First-principles data

[r2SCAN+rVV10] Fm-3m Pt(111) on C2/c Pd5B2(100): work of separation = 3.77 J/m², shortest distance across = 2.10 Å, contact potential = 0.974 eV